Calculated properties

When BeS2 (space group Cccm) is calculated with r²SCAN, the bulk elastic modulus is 41 GPa.
When ordered In0.75Ga0.25Bi (space group Pmm2) (+2.4% biaxial strain in the (100) plane) is calculated with PBE+D4, the mean atomic volume is 29.3 Å3/atom.